Simulation summary

## InGaZnO4 (amorphous, low density, 5.53 g/cm³), O atom (bonded to 3 In and 1 Zn; 3.15 Å from the defect) at an O vacancy holding one H (charge -1; as H on metal; the missing O was bonded to 3 In and 1 Zn; nearest metals Zn at 2.1 Å, In at 2.3 Å, In at 2.5 Å, In at 2.5 Å and In at 2.8 Å)
r²SCAN results
remark: not checked against measurements; a learned potential made the glass; it may ionize in a larger cell; metals trap two of the electrons, and in HSE06 such forms are almost never as stable as charge +1; without the cell's charged background, about 0.2 eV higher per unit of positive charge; with the core hole its sign may differ
initial-state O 1s binding-energy shift (relative to its element's mean in the defect-free film): 0.09 eV
initial-state O 1s binding-energy shift (relative to the same atom without the defect): -0.16 eV

## amorphous In-Zn oxide (In:Zn = 1:5), O atom (bonded to 4 Zn; 3.15 Å from the defect) at interstitial H (charge +1; as a hydroxyl; nearest metals Zn at 2.3 Å, Zn at 2.4 Å, Zn at 2.5 Å, Zn at 2.5 Å and Zn at 2.8 Å)
r²SCAN results
remark: not checked against measurements; a learned potential made the glass; without the cell's charged background, about 0.2 eV higher per unit of positive charge; with the core hole its sign may differ
initial-state O 1s binding-energy shift (relative to its element's mean in the defect-free film): 0.20 eV
initial-state O 1s binding-energy shift (relative to the same atom without the defect): 0.20 eV

## amorphous In-Zn-O with In:Zn = 5:1, O atom (bonded to 3 In and 1 Zn; 3.60 Å from the defect) at an O vacancy (charge +2; the missing O was bonded to 4 In; nearest metals In at 2.1 Å, In at 2.4 Å, In at 2.6 Å, In at 3.1 Å and In at 3.1 Å)
r²SCAN results
remark: not checked against measurements; a learned potential made the glass; without the cell's charged background, about 0.2 eV higher per unit of positive charge; with the core hole its sign may differ
initial-state O 1s binding-energy shift (relative to its element's mean in the defect-free film): 0.15 eV
initial-state O 1s binding-energy shift (relative to the same atom without the defect): 0.00 eV

## amorphous Ga-Zn-O with Ga:Zn = 1:1, O atom (bonded to 2 Ga and 2 Zn; 3.40 Å from the defect) at interstitial H (charge -1; as a hydroxyl; nearest metals Zn at 2.4 Å, Ga at 2.5 Å, Ga at 2.6 Å, Zn at 2.7 Å and Ga at 3.0 Å)
r²SCAN results
remark: not checked against measurements; a learned potential made the glass; metals trap two of the electrons; includes a lasting rearrangement of the glass; without the cell's charged background, about 0.2 eV higher per unit of positive charge; with the core hole its sign may differ
initial-state O 1s binding-energy shift (relative to its element's mean in the defect-free film): 0.57 eV
initial-state O 1s binding-energy shift (relative to the same atom without the defect): -0.14 eV

## amorphous In-Ga-Zn-O (In:Ga:Zn = 2:1:2), O atom (bonded to 1 In and 2 Ga; 2.26 Å from the defect) at interstitial H (charge -1; as a hydroxyl; nearest metals Ga at 2.3 Å, Ga at 2.5 Å, Ga at 2.6 Å, Zn at 2.6 Å and In at 2.6 Å)
r²SCAN results
remark: not checked against measurements; a learned potential made the glass; metals trap two of the electrons, and in HSE06 such forms are almost never as stable as charge +1; includes a lasting rearrangement of the glass; without the cell's charged background, about 0.2 eV higher per unit of positive charge; with the core hole its sign may differ
initial-state O 1s binding-energy shift (relative to its element's mean in the defect-free film): 0.29 eV
initial-state O 1s binding-energy shift (relative to the same atom without the defect): -0.25 eV

## amorphous In-Ga-Zn-O (In:Ga:Zn = 2:3:1), O atom (bonded to 3 In; 2.81 Å from the defect) at an O vacancy (charge +2; the missing O was bonded to 4 In; nearest metals In at 2.2 Å, In at 2.4 Å, In at 2.6 Å, Ga at 2.7 Å and In at 2.8 Å)
r²SCAN results
remark: not checked against measurements; a learned potential made the glass; without the cell's charged background, about 0.2 eV higher per unit of positive charge; with the core hole its sign may differ
initial-state O 1s binding-energy shift (relative to its element's mean in the defect-free film): -0.13 eV
initial-state O 1s binding-energy shift (relative to the same atom without the defect): 0.49 eV

## amorphous In-Ga oxide (In:Ga = 1:5), O atom (bonded to 2 In and 2 Ga; 3.35 Å from the defect) at interstitial H (charge -1; as a hydroxyl; nearest metals Ga at 2.6 Å, Ga at 2.6 Å, Ga at 2.8 Å, Ga at 2.8 Å and In at 3.0 Å)
r²SCAN results
remark: not checked against measurements; a learned potential made the glass; the structure isn't a minimum in HSE06; metals trap two of the electrons, and in HSE06 such forms are almost never as stable as charge +1; includes a lasting rearrangement of the glass; without the cell's charged background, about 0.2 eV higher per unit of positive charge; with the core hole its sign may differ
initial-state O 1s binding-energy shift (relative to its element's mean in the defect-free film): -0.46 eV
initial-state O 1s binding-energy shift (relative to the same atom without the defect): 0.15 eV

## amorphous In-Ga-O with In:Ga = 1:2, O atom (bonded to 1 In and 2 Ga; 3.87 Å from the defect) at interstitial H (charge -1; as a hydroxyl; nearest metals Ga at 2.3 Å, Ga at 2.4 Å, Ga at 2.6 Å, Ga at 3.0 Å and In at 3.3 Å)
r²SCAN results
remark: not checked against measurements; a learned potential made the glass; metals trap two of the electrons, and in HSE06 such forms are almost never as stable as charge +1; without the cell's charged background, about 0.2 eV higher per unit of positive charge; with the core hole its sign may differ
initial-state O 1s binding-energy shift (relative to its element's mean in the defect-free film): 0.20 eV
initial-state O 1s binding-energy shift (relative to the same atom without the defect): 0.03 eV